- L10 PtFe (No. 123), (110) face, 7.6 Å thick film: MACE-MPA-0 (machine-learned potential) surface energy per unit area 2.0 J/m2
- TaB (No. 225), (001) face, 4.6 Å thick film: DFT (PBE) average nearest-neighbor distance 2.314 Å, distance between the top and bottom atomic planes of the slab 2.577 Å, shortest nearest-neighbor distance 2.314 Å
- Al$_{2}$AsN (No. 8), (010) face, 3.6 Å thick film: r2SCAN meta-GGA average nearest-neighbor distance 1.945 Å, distance between the top and bottom atomic planes of the slab 3.588 Å, shortest nearest-neighbor distance 1.800 Å
- Ti$_{3}$Co$_{4}$Al$_{5}$ (No. 6): DFT (PBEsol) average distance from Ti to its 12 nearest neighbors 2.663 Å
- ordered SnS$_{0.5}$Se$_{0.5}$ (No. 11), 2D slab, thickness of 2 layers: DFT-LDA CBM effective mass 0.16 m_e
- GaAl$_{5}$P$_{3}$As$_{3}$ (No. 156), neutral antisite phosphorus on the gallium sublattice, 48-site supercell, all Δμ = 0 relative to the elemental phases: DFT (PBEsol) defect formation energy 2.3 eV
- ZnWO4 (P2/c), (001) surface, 5.0 Å film: HSE06 hybrid DFT electron affinity χ 3.6 eV
- TiRh (No. 166), (11$\bar{2}$0) face, 7.3 Å thick film: vdW-DF-cx calculated E$_{gap}$ 0.0 eV; vs measured: bulk TiRh (phase not stated): band gap 0 eV (a metal, no gap)
- BiSeBr (Pnma): HSE06 hybrid DFT calculated E$_{gap}$ 2.4 eV; vs measured: optical gap 1.54 eV (light polarised E perpendicular to c)
- La2O2Se (C2/m), neutral O vacancy, under +1% of biaxial strain in the (10-10) plane, 30-atom cell, from the pure elements: MACE-MPA-0+D3(BJ) (machine-learned potential) defect formation energy 6.6 eV
- rhombohedral InSe, 2D slab, thickness of 2 layers: DFT-LDA calculated minimum direct band gap 0.958 eV; vs measured: bulk InSe (rhombohedral, R3m): smallest direct gap 1.35 eV
- Bi$_{4}$Sb$_{2}$Te$_{9}$ (No. 2), tin on the antimony site, 1 in every 4 substituted: DFT (PBE) (remark: doubtful: it includes the strain energy of another functional's geometry) ΔE$_{sub}$ -0.1 eV
- MgHg4Te5 (I-4m2): PET-OMAD-S (machine-learned potential) ΔE$_{f}$ -0.3 eV per atom
- Hf$_{3}$Ge$_{2}$ (No. 127): r2SCAN meta-GGA DOS near E$_{F}$ (about ±0.2 eV) 0.602 states/eV per atom
- Al$_{6}$Te$_{2}$SSe$_{3}$, arsenic on the selenium site (site 2 of 2) in a sheet, 1 in every 9 substituted: DFT (PBE) (remark: doubtful) electron affinity χ 5.0 eV
- Li3Ag (Pm-3m): DFT (PBEsol) ΔE$_{f}$ -0.1 eV per atom